formula  space group  system  functional  remark  result
In-Zn-O in the amorphous phase (In:Zn at. ratio 1:3)  -  O atom (bonded to 3 In and 1 Zn at 1.95 to 2.32 Å), defect-free, melt-quenched sample 7  r2SCAN with semicore states  such values missed their lab check; a learned potential made the glass  quadrupole coupling C_Q of ¹⁷O 2.13 MHz
cubic Y2O3  Ia-3  Ca on Y's site next to Zr on Y's site, charge 0, on the Y site with 6 O at 2.28 Å and the Y site with 6 O at 2.25 to 2.33 Å, atom: Ca with 6 O at 2.35 to 2.46 Å, part of the defect  r2SCAN ΔSCF  such values missed their lab check, which had only other elements  core-level Ca 2p binding-energy shift (relative to Ca on Y's site at charge -1) 0.38 eV; initial-state part of the Ca 2p shift (relative to Ca on Y's site at charge -1) 0.37 eV; final-state (screening) part of the Ca 2p shift (relative to Ca on Y's site at charge -1) 0.01 eV